Simulation summary

| crystal | case | method | remark | lg(r_net / s⁻¹) per site, competing pathways excluded, T = 150 °C | lg(r_net / s⁻¹) per site, competing pathways excluded, T = 250 °C | lg(r_net / s⁻¹) per site, competing pathways excluded, T = 350 °C |
|---|---|---|---|---|---|---|
| amorphous SiO2 surface with an OH density of 4.1 nm⁻² | reaction O-H* + RuCp2 → O-Ru(C5H5)* + CpH (RuCp2 = bis(cyclopentadienyl)ruthenium) at a full inhibitor layer of bis(dimethylamino)dimethylsilane (bound by SiMe2(NMe2)2 + H* → SiC4H12N* + C2H7N; 2.1 per nm²), less one molecule per cell,, at a gas pressure of 10 Pa, in a 1.45 nm² simulation cell | transition-state theory on optB88-vdW//r²SCAN+rVV10 | not checked against measurements; one patch of a glass that a learned potential made; the reference layer relaxed to a lower form; the slab has a lower form; with estimated vibrations | -16.5 | -13.4 | -11.4 |
| bare W(110) | reaction [C4H12NSi]* + MoCp2H2 → H* + [C4H12NSi]MoH(C5H5)2* (MoCp2H2 = bis(cyclopentadienyl)dihydridomolybdenum) at a full inhibitor layer of bis(dimethylamino)dimethylsilane (bound by SiMe2(NMe2)2 → SiC4H12N* + C2H6N*; 1.3 per nm²), 1.48 nm² cell, gas at 10 Pa | transition-state theory on r²SCAN+rVV10 | not checked against measurements; from a constrained structure, not a true saddle; other bonds change too; with estimated vibrations | -21.8 | -17.9 | -15.2 |